{"compound": "TaNbN2", "space_group": "Pm", "system": "-1% uniaxial strain along [100]", "method": "DFT (PBEsol)", "calculated band gap [eV]": 0.0}
{"compound": "GaAl2As3", "space_group": "Cc", "method": "DFT (PBEsol)", "⟨dNN⟩ (As site, 4-fold coordination) [Å]": 2.458}
{"compound": "eta2-AlCu", "space_group": "C2/m", "system": "started as C2/m", "method": "DFT (PBEsol)", "average DOS within approximately ±0.2 eV of the Fermi level [states/eV per atom]": 0.208, "relative total energy (P-1 phase taken as zero) [meV atom⁻¹]": 1.06}
{"compound": "Si2GeO6", "space_group": "C222", "system": "+1.2% biaxial strain in the (100) plane", "method": "SevenNet-l3i5 (machine-learned potential)", "volume [A^3/atom]": 15}
{"compound": "B1 NdS", "system": "+2% biaxial strain in the (001) plane, other dimensions held", "method": "DFT (PBE)", "nearest-neighbor distance averaged over all atoms [Å]": 2.892, "shortest center-to-vertex distance in the S coordination polyhedron [Å]": 2.892, "first-shell S bond distance (max.) [Å]": 2.949}
{"compound": "NaLiTa2S6", "space_group": "Cmmm", "method": "DFT (PBEsol)", "volume [A^3/atom]": 20}
{"compound": "NbReSe4", "space_group": "P-6m2", "method": "rev-vdW-DF2", "volume [A^3/atom]": 21}
{"compound": "In3GaSe4", "space_group": "I422", "system": "at 0.5 GPa", "method": "HSEsol", "calculated minimum direct band gap [eV]": 0.411}
{"compound": "ScNiSb", "space_group": "F-43m", "system": "on the lattice of ScPtSb", "method": "DFT (PBE)", "max. atomic spin moment ms [μB]": 0.000}
{"compound": "NiHI", "space_group": "P63/mmc", "system": "-1.5% uniaxial strain along [0001]", "method": "DFT (PBE)", "strain energy per atom [meV atom⁻¹]": 1.667, "uniaxial tensile stress (negative in compression) [GPa]": -1.926}
{"compound": "orthorhombic NaOH", "system": "-1.5% uniaxial strain along [100], other dimensions held", "method": "WC", "electron effective mass m* [mₑ]": 0.49}
{"compound": "Tl3AsSe3", "space_group": "R3m", "system": "+2.25% shear strain between [1-100] and [11-20]", "method": "DFT (PBE)", "calculated band gap [eV]": 0.5, "measured": "unstrained Tl3AsSe3 (R3m): band gap = 1.3 eV"}